| Compound | Symmetry | System | Functional | Remark | Result |
|---|---|---|---|---|---|
| BPrPt3 | P4mm | electrons as charge carriers | HSE | - | Seebeck coefficient at 600 K (doping 1e+18 per cm³) 1 μV/K; Seebeck coefficient at 600 K (doping 1e+19 per cm³) 1 μV/K; Seebeck coefficient at 600 K (doping 1e+20 per cm³) 0 μV/K; Seebeck coefficient at 600 K (doping 1e+21 per cm³) -3 μV/K |
| Ag2GeHgSSe3 | Cm | holes | r²SCAN + spin-orbit coupling | The undoped crystal's own electrons and holes change the coefficient by 10 μV/K or more up to 10¹⁹ per cm³ at 600 K and up to 10²⁰ at 900 K, and the second set's often at heavier doping and lower temperature too. Those values, of which some even have their sign reversed, hang on the gap, and on giving electrons and holes the same relaxation time. r2SCAN usually makes a gap too narrow. HSE06 gives these bands a gap of 0.82 eV | Seebeck coefficient at 600 K (doping 1e+18 per cm³) -43 μV/K; Seebeck coefficient at 600 K (doping 1e+19 per cm³) 404 μV/K; Seebeck coefficient at 600 K (doping 1e+20 per cm³) 264 μV/K; Seebeck coefficient at 600 K (doping 1e+21 per cm³) 125 μV/K |
| Cd3Mg2S4Te | I-4m2 | electrons as charge carriers | HSE06 + spin-orbit coupling | - | Seebeck coefficient at 600 K (doping 1e+18 per cm³) -376 μV/K; Seebeck coefficient at 600 K (doping 1e+19 per cm³) -189 μV/K; Seebeck coefficient at 600 K (doping 1e+20 per cm³) -61 μV/K |
| Pt2RbSe3 | R-3m | holes | HSE06 + spin-orbit coupling | - | Seebeck coefficient at 600 K (doping 1e+18 per cm³) 701 μV/K; Seebeck coefficient at 600 K (doping 1e+19 per cm³) 503 μV/K; Seebeck coefficient at 600 K (doping 1e+20 per cm³) 308 μV/K; Seebeck coefficient at 600 K (doping 1e+21 per cm³) 134 μV/K |
| Ba2AlH7 | C2/c | electrons | HSE06 + spin-orbit coupling | - | Seebeck coefficient at 600 K (doping 1e+18 per cm³) -688 μV/K; Seebeck coefficient at 600 K (doping 1e+19 per cm³) -489 μV/K; Seebeck coefficient at 600 K (doping 1e+20 per cm³) -293 μV/K; Seebeck coefficient at 600 K (doping 1e+21 per cm³) -109 μV/K |
| B2 IrAl | Pm-3m | electrons | HSE06 + spin-orbit coupling | - | Seebeck coefficient at 600 K (doping 1e+18 per cm³) -6 μV/K; Seebeck coefficient at 600 K (doping 1e+19 per cm³) -6 μV/K; Seebeck coefficient at 600 K (doping 1e+20 per cm³) -6 μV/K; Seebeck coefficient at 600 K (doping 1e+21 per cm³) -7 μV/K |
| Nb3S6Sn | P63/mcm | electrons as charge carriers | HSE06 + spin-orbit coupling | - | Seebeck coefficient at 600 K (doping 1e+18 per cm³) 21 μV/K; Seebeck coefficient at 600 K (doping 1e+19 per cm³) 21 μV/K; Seebeck coefficient at 600 K (doping 1e+20 per cm³) 21 μV/K; Seebeck coefficient at 600 K (doping 1e+21 per cm³) 28 μV/K |
| Ag3F8P | C222 | holes | r²SCAN + spin-orbit coupling | The holes are so heavy that they may hop rather than move in bands, which the calculation assumes | Seebeck coefficient at 600 K (doping 1e+18 per cm³) 816 μV/K; Seebeck coefficient at 600 K (doping 1e+19 per cm³) 617 μV/K; Seebeck coefficient at 600 K (doping 1e+20 per cm³) 419 μV/K; Seebeck coefficient at 600 K (doping 1e+21 per cm³) 217 μV/K |
| NbOF3 (niobium oxytrifluoride) | Cmcm | holes | r²SCAN + spin-orbit coupling | - | Seebeck coefficient at 600 K (doping 1e+18 per cm³) 732 μV/K; Seebeck coefficient at 600 K (doping 1e+19 per cm³) 533 μV/K; Seebeck coefficient at 600 K (doping 1e+20 per cm³) 336 μV/K; Seebeck coefficient at 600 K (doping 1e+21 per cm³) 146 μV/K |
| BLi2NaO8P2 | P-1 | electrons as charge carriers | r²SCAN + spin-orbit coupling | - | Seebeck coefficient at 600 K (doping 1e+18 per cm³) -512 μV/K; Seebeck coefficient at 600 K (doping 1e+19 per cm³) -316 μV/K; Seebeck coefficient at 600 K (doping 1e+20 per cm³) -138 μV/K |
| P6Sn2Sr5 | Pbam | holes | HSE06 + spin-orbit coupling | - | Seebeck coefficient at 600 K (doping 1e+18 per cm³) 618 μV/K; Seebeck coefficient at 600 K (doping 1e+19 per cm³) 419 μV/K; Seebeck coefficient at 600 K (doping 1e+20 per cm³) 222 μV/K; Seebeck coefficient at 600 K (doping 1e+21 per cm³) 51 μV/K |
| austinite (calcium zinc arsenate hydroxide) | - | electrons as charge carriers | HSE06 + spin-orbit coupling | - | Seebeck coefficient at 600 K (doping 1e+18 per cm³) -470 μV/K; Seebeck coefficient at 600 K (doping 1e+19 per cm³) -275 μV/K; Seebeck coefficient at 600 K (doping 1e+20 per cm³) -108 μV/K |
| Li7NbO6 | R3 | electrons as charge carriers | HSE06 + spin-orbit coupling | - | Seebeck coefficient at 600 K (doping 1e+18 per cm³) -836 μV/K; Seebeck coefficient at 600 K (doping 1e+19 per cm³) -638 μV/K; Seebeck coefficient at 600 K (doping 1e+20 per cm³) -439 μV/K; Seebeck coefficient at 600 K (doping 1e+21 per cm³) -242 μV/K |
| Cd2STe | R3m | electrons as charge carriers | r²SCAN + spin-orbit coupling | The undoped crystal's own electrons and holes change the coefficient by 10 μV/K or more up to 10¹⁸ per cm³ at 600 K and up to 10¹⁹ at 900 K, and the second set's often at heavier doping and lower temperature too. Those values hang on the gap, and on giving electrons and holes the same relaxation time. r2SCAN usually makes a gap too narrow. HSE06 gives these bands a gap of 0.59 eV | Seebeck coefficient at 600 K (doping 1e+18 per cm³) -164 μV/K; Seebeck coefficient at 600 K (doping 1e+19 per cm³) -144 μV/K; Seebeck coefficient at 600 K (doping 1e+20 per cm³) -53 μV/K |
| Ba2SrCa3Te6 | C2/m | holes | HSE06 + spin-orbit coupling | - | Seebeck coefficient at 600 K (doping 1e+18 per cm³) 545 μV/K; Seebeck coefficient at 600 K (doping 1e+19 per cm³) 349 μV/K; Seebeck coefficient at 600 K (doping 1e+20 per cm³) 169 μV/K; Seebeck coefficient at 600 K (doping 1e+21 per cm³) 47 μV/K |
| GeTe6Ti | C2/m | holes | HSE06 + spin-orbit coupling | - | Seebeck coefficient at 600 K (doping 1e+18 per cm³) 302 μV/K; Seebeck coefficient at 600 K (doping 1e+19 per cm³) 379 μV/K; Seebeck coefficient at 600 K (doping 1e+20 per cm³) 192 μV/K; Seebeck coefficient at 600 K (doping 1e+21 per cm³) 18 μV/K |